When a surface O atom (bonded to Si, and to Hf of the adsorbate; 0.1 Å above the adsorbate-free surface's top heavy atom) beside the adsorbed product of the step O-Hf(MeCp)2(OMe)* + H2O → O-Hf(MeCp)2(OH)* + MeOH (earlier: Hf(MeCp)2Me(OMe) binds at O-H and loses Me as CH4) on α-cristobalite SiO2(101) with 4.9 single silanols per nm² (coverage 0.61 per nm²) is calculated with r2SCAN+rVV10 (remark: the product may have lower forms), the length of the O–Si bond is 1.60 Å and the surface–adsorbate O–Hf bond length is 1.98 Å.